Simulation summary

crystal  case  theory  remark  excess energy per surface area (mean of both faces, relative to the crystal) [J/m²]  energy relative to the bulk monoclinic (P21/c) phase [meV per cation]  magnitude of the difference between its faces' vacuum levels [eV]
t-ZrO₂ (110) slab in vacuum (P42/nmc, 2 cation layers)  bare slab, lateral cell dimensions optimized, areas based on the original cut, indices in the 3.6 × 3.6 × 5.2 Å basis  HSE06 on r²SCAN+rVV10 geometries  not checked against measurements; the film left that phase as it relaxed, and what it became depends on the search  0.571  566.4  0.00